formula & system & theory & remark & isotropic HFCC of ⁸⁹Y [MHz] & ⁸⁹Y dipolar hyperfine coupling constant T (A∥ = A_iso + 2T) [MHz] \\
\hline
C-type yttrium sesquioxide & Cl incorporated on the O sublattice (Cl_O), charge -1, spin 1, about C1 symmetry, nucleus: Y with 6 O at 2.23 to 2.38 Å, 3.47 Å from the atom with the most spin & PBEsol on HSE06 geometries & hardly checked against measurements for such a metal; the orbital term is left out, and may be large; the isotropic part lacks core polarization & -9.53 & -1.20 \\